{"formula": "H diffusion away from the bulk at the Si-terminated TaSi2(10-12) surface", "case": "1.0 H atoms/nm², from its most stable site 2.15 to 4.3 Å deep to that up to 2.15 Å deep", "xc": "RPBE on rescaled rev-vdW-DF2 geometries", "remark": "not checked against measurements; not the effective barrier, as the route passes a lower minimum that would trap the atom", "energy of the saddle point relative to the starting site, without zero-point energy [eV]": 0.38}